DFT results

Compound & Symmetry & System & Functional & Remark & Result \\
\hline
La3Cu3Bi4 & I-43d & V on Cu's site, in the growth that favours it most & r²SCAN+rVV10 with HSE06 band edges & further charges may be stable & formation energy with Fermi level in mid gap 1.57 eV \\
In4Sn3O12 & P1 & Sn vacancy, site 1a at 0.26 0.08 0.54 & hybrid DFT (HSE06) & further charges may be stable & transition level above valence band (0/-4) 2.17 eV; transition level below conduction band (0/-4) 0.58 eV \\